{"compound": "CaAgF3(001) surface", "space_group": "Pnma, orthorhombic", "system": "terminated by 2 F, with F beneath, from the bulk band edges", "method": "DFT-HSE06", "E_vac − E_VBM [eV]": 7.2}
{"compound": "sarabauite (CaSb10O10S6)", "system": "(001)-oriented surface, O-terminated, with S beneath, from the bulk band edges", "method": "DFT-r2SCAN", "E_vac − E_VBM [eV]": 5.9}